Calculated properties

r2SCAN+rVV10 predicts that a surface O atom (bonded to 2 Ga, and to Ga of the adsorbate; 1.8 Å below the adsorbate-free surface's top heavy atom) beside the adsorbed product of the step O-GaMe2* + N2O → O-GaMe(OMe)* + N2 (earlier: GaMe3 binds at O-H and loses Me as CH4) on OH-terminated β-Ga₂O₃(010) with 5.8 terminal and 5.8 bridging hydroxyls per nm² (adsorbate coverage of 0.73 per nm²) (remark: the product may have lower forms) has a minimum bond distance r_min(O–Ga) of 1.86 Å, a largest bonded O–Ga distance of 1.92 Å and an O–Ga bond length to the adsorbate of 1.84 Å.